[r²SCAN] Y4SiTe3 in P2/c, (10-1) surface (remark: on (10−1), N next to Y, H to Si and Y): ΔE‡_diss from NH₃(g) (r²SCAN) = 0.01 eV, r2SCAN E_act for NH₃_ads dissociation = 1.06 eV, ETS for NH₃ dissociation in r2SCAN = 0.01 eV, energy of dissociatively adsorbed NH₃ with adjacent fragments, using the r²SCAN functional = -0.69 eV
[r²SCAN] HoNi4Au in F-43m, (111) surface (remark: on the Ni side of (111), with the saddle 0.03 eV below the gas): ΔE‡_diss from NH₃(g) (r²SCAN) = 0.00 eV
[r²SCAN] (001) orthorhombic Au₃La₄Ge surface in Pmm2, #25 (remark: on the first side of (001), with the saddle 0.07 eV below the gas): ΔE‡_diss from NH₃(g) (r²SCAN) = 0.00 eV
[r²SCAN] (010) orthorhombic CaBa₂As₄ surface in Fdd2, #43 (remark: on (010), N next to Ba and Ca, H to As and Ca): ΔE‡_diss from NH₃(g) (r²SCAN) = 0.16 eV, r2SCAN E_act for NH₃_ads dissociation = 0.87 eV, ETS for NH₃ dissociation in r2SCAN = 0.16 eV
[r²SCAN] (0001) trigonal Sr₂BaAs₂ surface in P3̄m1, #164 (remark: on (0001), N next to Sr, H to As and Sr): ΔE‡_diss from NH₃(g) (r²SCAN) = 0.13 eV, r2SCAN E_act for NH₃_ads dissociation = 0.75 eV, ETS for NH₃ dissociation in r2SCAN = 0.13 eV
[r²SCAN] (101̄4) rhombohedral Sc₂CSe surface in R3̄m, #166 (remark: on (10−14), with the saddle 0.32 eV below the gas): ΔE‡_diss from NH₃(g) (r²SCAN) = 0.00 eV
[r²SCAN] (011) orthorhombic Mn₄W₂Si₅ surface in Ibam, #72 (remark: on (011), with the saddle 0.07 eV below the gas): ΔE‡_diss from NH₃(g) (r²SCAN) = 0.00 eV
[r²SCAN] (0001) hexagonal Ni₁₃Sc₃B₂ surface in P6/mmm, #191 (remark: on the ScNi2 side of (0001), with the saddle 0.30 eV below the gas): ΔE‡_diss from NH₃(g) (r²SCAN) = 0.00 eV